## trigonal NaLiTa2S4 in P-3m1, No. 164, (11-20) facet, 8.3 Å film
mBEEF results
VBM depth below vacuum: 3.89 eV

## monoclinic Fe3Si4 in C2/m, No. 12, (001) facet, 8.9 Å film
hybrid DFT (HSE06) results
electronic density of states near the Fermi level (within about 0.2 eV): 0.166 states/eV per atom
spin polarisation near the Fermi level: 10.78 %
largest on-site spin moment: 2.507 μB

## hexagonal VGaO3 in P63/mmc, No. 194, (10-10) facet, 8.2 Å film
PBEsol+DMFT results
largest long-lived d-shell local moment in the paramagnetic state: 1.964 μB
maximum instantaneous local moment of a d shell: 2.149 μB

## PdCoO2 delafossite, Ru_Pd center, 1 in 7
rev-vdW-DF2 results
remark: doubtful: it includes the strain energy of another functional's geometry
substitution energy E_sub: 0.96 eV